DFT results

compound, case, method, remark, N transfer energy from the film into the electrode [eV]
parallel-plate capacitor of wurtzite-type Al0.67Sc0.33N(0001) with both Al(111) plates grounded, "8 cation planes thick, ordered alloy with zigzag chains of the rarer cation, fcc Al strained to fit the film, abrupt single-domain model, polarized from bottom to top, with one N moved from the film's outermost layer into the electrode at the top interface, one per 55 Å², neutral cell", PBEsol on r²SCAN+rVV10 geometries, not checked against measurements; an electrode reconstructed, 2.38